Calculated properties

ordered ZnS0.2Se0.6Te0.2 (Imm2), -0.8% biaxial strain in the (001) plane by RPBE => energy relative to the unstrained cell 0.622 meV/atom, mean in-plane stress, positive in tension -0.541 GPa